Simulation summary

HSE06 predicts that the yttrium ruthenium iridium silicide YRuIrSi2 (I-4m2) has a theoretical electronic band gap of 0.0 eV.
HSE06 predicts that the potassium sodium vanadium bromide K3NaVBr6 (R-3m) has a theoretical electronic band gap of 3.8 eV.
HSE06 gives C5H7NO3 (Fdd2) a theoretical electronic band gap of 5.1 eV.
HSE06 predicts that the rubidium mercury chloride RbHg3Cl7 (C2/m) has a theoretical electronic band gap of 3.5 eV.
HSE06 predicts that the barium lanthanum copper sulfide Ba2LaCu5S6 (C2/m) has a theoretical electronic band gap of 1.8 eV.
r²SCAN gives ZrFe (Cmcm) a theoretical electronic band gap of 0.0 eV.
HSE06 predicts that CuF2·2H2O (C2/m) has a theoretical electronic band gap of 5.3 eV.
HSE06 gives AgCuAl2Te4 (I-42m) a theoretical electronic band gap of 1.5 eV.
r2SCAN+rVV10 predicts that the francium cerium silver sulfide FrCeAgS3 (Cmcm) has a theoretical electronic band gap of 1.0 eV.
HSE06 predicts that the lanthanum yttrium selenide LaYSe2 (P4/mmm) has a theoretical electronic band gap of 0.0 eV.
HSE06 predicts that the lithium titanium fluoride Li4TiF7 (Imm2) has a theoretical electronic band gap of 3.3 eV.
r2SCAN+U gives titanium(IV) sulfite (Ti(SO3)2) (P21/c) a theoretical electronic band gap of 2.3 eV.
HSE06 gives Rb2Tl2Se2S (C2/m) a theoretical electronic band gap of 0.5 eV.
HSE06 predicts that the silver iridium fluoride AgIrF6 (I-4m2) has a theoretical electronic band gap of 2.0 eV.
HSE06 gives the manganese vanadium telluride Mn2VTe4 (C2/m) a theoretical electronic band gap of 0.0 eV.
r²SCAN predicts that intermetallic Y3Ru2 (P63/m) has a theoretical electronic band gap of 0.0 eV.